AlCuOs (P4/nmm) by optB88-vdW => computed band gap 0.00 eV
ordered In0.5Al0.25Ga0.25S (Cm) by PBEsol => mean atomic volume 23.1 Å^3/atom
Cu2SiTe3 (Cm) by r2SCAN => mean atomic volume 26.0 Å^3/atom
SnAuPd (I4mm), constrained to the AgAuSn lattice by PBEsol (remark: doubtful) => Fermi-surface average of vF 8.960 10⁵ m/s